Calculated properties

crystal  space group  method  remark  enthalpy of mixing ΔH_mix from the F-43m end members CsLiSeO4 and KLiSeO4 [meV/atom]
CsK2Li3O12Se3  Imm2, #44  SevenNet-0 (machine-learned potential)  doubtful: the cell and its end members may not have kept one structure  -6.220
Cs2KLi3O12Se3  Imm2, #44  HSE06  doubtful: the cell and its end members may not have kept one structure  0.278